Computed values

According to r2SCAN+D3(BJ), C12H4I4O2S4 (space group P-1) (at p = 1.5 GPa) has a longest distance from H to its first shell of neighbours of 1.079 Å and a change in volume of -8.178 %. At the PBEsol level, K2FeO2F4 (space group C2/m) (remark: doubtful: two programs disagree under PBEsol) shows a volume of 13.4 Å³/atom. At the PET-OMat-S (machine-learned potential) level, TiS (space group P-6m2) shows an elastic constant C44 of 145.1 GPa, a Poisson's ratio (Hill average) of 0.198, a longitudinal speed of sound in a polycrystal of 7.890 km/s, a transverse speed of sound in a polycrystal of 4.840 km/s and an elastic Debye temperature of 646.1 K. At the LDA level, nickel perrhenate (NiRe2O8) (space group P-3) (spin spiral with a rotation angle of 120°) shows a net moment of 0.00 μB/atom.